Calculated properties

dried a-SiO2 slab with a free OH coverage of 1.4 nm⁻² and strained Si exposed at the surface, C atom (bonded to 2 H, N and C) of intact adsorbed BuNH2, at a coverage of 0.69/nm²
functional: PBEsol ΔSCF on r2SCAN+rVV10 geometries
remark: its lab check passed, but had no case like this; one small patch, and a learned potential made the glass; the surface is metastable, as it has a lower form
core-level C 1s binding energy (from the vacuum level of the adsorbate-free surface, calibrated to one measured line): 292.48 eV